DFT results

According to DD-PBE0, a-InGaZnO4 containing one V_O (cooling rate = 270 K/ps) (model 5 (168 atoms/cell)) (remark: a learned potential made the glass; not checked against measurements; corrected for the glass's own relaxation; a lower path may be missing) has an activation energy for long-range migration out of the deepest trap site, charge +2 of 0.97 eV.